- hexagonal TiNbGaC (space group No. 186): r²SCAN crystal density 6.62 g/cm³, decomposition energy ΔE$_d$ (compound minus competing phases) -24 meV/atom, cohesive energy per atom 6.15 eV/atom, total DOS at the Fermi energy 0.28 per eV per atom
- monoclinic Zn$_2$PF (space group No. 4): r²SCAN+rVV10 crystal density 4.74 g/cm³, decomposition energy ΔE$_d$ (compound minus competing phases) 30 meV/atom, cohesive energy per atom 3.06 eV/atom